First-principles data

the C54 TiSi2 (113) twin boundary with B substituting for Si (1.4 solute atoms per nm², with a the shortest axis and c the longest) was studied in PBEsol + Landauer transport (remark: the same calculation in r2SCAN missed its lab check on pure metals' clean boundaries; may not be converged), where its specific resistance added to the clean boundary's equals -0.040 fΩ m², its specific resistance equals 1.61 fΩ m², its mean electron reflection probability equals 49.2 % and its Landauer conductance per area equals 0.3051 ×10¹⁵ S/m².

Ni at the Σ11 (113)[1-10] symmetric tilt grain boundary in fcc Cu (substituting for Cu, 4.72 solute atoms per nm²) was studied in r2SCAN + Landauer transport (remark: this method missed its lab check on pure metals' clean boundaries; the solute hardly binds there; the solute's site lies off the boundary plane; may not be converged), where its specific resistance added to the clean boundary's equals 0.067 fΩ m², its specific resistance equals 0.132 fΩ m², its mean electron reflection probability equals 13.0 % and its Landauer conductance per area equals 0.9865 ×10¹⁵ S/m².

Within r2SCAN + Landauer transport, O_i at an asymmetric Σ27 GB in bcc W ((1 -4 1)/(-11 -4 5), 35.4°) (position 3 in the MLIP stability order of 88 sites (most stable = 1), coverage of 0.78 solute atoms per nm²) (remark: this method missed its lab check on pure metals' clean boundaries) is found to have a specific resistance added to the clean boundary's of 0.089 fΩ m², a specific resistance of 1.54 fΩ m², a mean electron reflection probability (incident from the (1 -4 1) grain) of 57.4 %, a mean electron reflection probability (incident from the (-11 -4 5) grain) of 56.4 % and a Landauer conductance per area of 0.3691 ×10¹⁵ S/m².

interstitial O at the asymmetric 22° grain boundary (10 -9 -1 7)/(5 -11 6 7) in hcp Ru (site ranked 55 of 136 from the most stable by a learned potential, 0.84 solute atoms per nm²) was studied in PBEsol + Landauer transport (remark: the same calculation in r2SCAN missed its lab check on pure metals' clean boundaries), where its specific resistance added to the clean boundary's equals -0.010 fΩ m², its specific resistance equals 0.657 fΩ m², its mean electron reflection probability (incident from the (10 -9 -1 7) grain) equals 50.4 %, its mean electron reflection probability (incident from the (5 -11 6 7) grain) equals 51.5 % and its Landauer conductance per area equals 0.7751 ×10¹⁵ S/m².

Within LAK + Landauer transport, the bcc Mo Σ9 (221)[1-10] symmetrical tilt grain boundary containing H (interstitially segregated, 3.36 solute atoms per square nanometre) (remark: the same calculation in r2SCAN missed its lab check on pure metals' clean boundaries; may not be converged) is found to have a specific resistance added to the clean boundary's of 0.036 fΩ m², a specific resistance of 0.980 fΩ m², a mean electron reflection probability of 53.0 % and a Landauer conductance per area of 0.5405 ×10¹⁵ S/m².

Within LAK + Landauer transport, Mg substituting for Al at the Σ3 (112)[1-10] symmetric tilt grain boundary in CsCl-type NiAl (2.49 solute atoms per nm²) (remark: the same calculation in r2SCAN missed its lab check on pure metals' clean boundaries; may not be converged) is found to have a specific resistance added to the clean boundary's of 0.028 fΩ m², a specific resistance of 0.334 fΩ m², a mean electron reflection probability of 25.9 % and a Landauer conductance per area of 0.7749 ×10¹⁵ S/m².

Within r2SCAN + Landauer transport, P at the Σ7(321)[-111] symmetric tilt GB in fcc Rh (interstitially segregated, 1.23 solute atoms per square nanometre) (remark: this method missed its lab check on pure metals' clean boundaries; may not be converged) is found to have a specific resistance added to the clean boundary's of -0.018 fΩ m², a specific resistance of 0.485 fΩ m², a mean electron reflection probability of 52.9 % and a Landauer conductance per area of 1.089 ×10¹⁵ S/m².

Sn substituting for Al at the (101)[010] symmetric tilt grain boundary in θ-CuAl2 (1.08 at/nm² of solute) was studied in LAK + Landauer transport (remark: the same calculation in r2SCAN missed its lab check on pure metals' clean boundaries; a lower structure of the clean boundary exists; may not be converged), where its specific resistance added to the clean boundary's equals 0.030 fΩ m², its specific resistance equals 0.707 fΩ m², its mean electron reflection probability equals 40.3 % and its Landauer conductance per area equals 0.5707 ×10¹⁵ S/m².

Within PBEsol + Landauer transport, C at the Σ5 (210)[001] symmetric tilt grain boundary of Ir (fcc) (interstitially segregated, 3.03 solute atoms per square nanometre) (remark: the same calculation in r2SCAN missed its lab check on pure metals' clean boundaries; may not be converged) is found to have a specific resistance added to the clean boundary's of 0.040 fΩ m², a specific resistance of 0.488 fΩ m², a mean electron reflection probability of 50.2 % and a Landauer conductance per area of 1.028 ×10¹⁵ S/m².

Σ5 (210)[001] symmetric tilt grain boundary of Cu3Au-type Al3Sc with substitutional Ag on Sc sites (0.89 at/nm² of solute) was studied in r2SCAN + Landauer transport (remark: this method missed its lab check on pure metals' clean boundaries; may not be converged), where its specific resistance added to the clean boundary's equals 0.21 fΩ m², its specific resistance equals 1.75 fΩ m², its mean electron reflection probability equals 50.2 % and its Landauer conductance per area equals 0.2869 ×10¹⁵ S/m².

Within r2SCAN + Landauer transport, Ru substituting for Al at the Σ3 (111)[1-10] symmetric tilt grain boundary in CsCl-type RuAl (3.24 at/nm² of solute) (remark: this method missed its lab check on pure metals' clean boundaries; may not be converged) is found to have a specific resistance added to the clean boundary's of -0.27 fΩ m², a specific resistance of 1.23 fΩ m², a mean electron reflection probability of 63.1 % and a Landauer conductance per area of 0.5113 ×10¹⁵ S/m².

Within PBEsol + Landauer transport, B substituting for Si at the Σ3 (112)[1-10] symmetric tilt grain boundary in fluorite CoSi2 (0.96 solute atoms per nm²) (remark: the same calculation in r2SCAN missed its lab check on pure metals' clean boundaries; may not be converged) is found to have a specific resistance added to the clean boundary's of 0.1 fΩ m², a specific resistance of 1.70 fΩ m², a mean electron reflection probability of 58.1 % and a Landauer conductance per area of 0.3421 ×10¹⁵ S/m².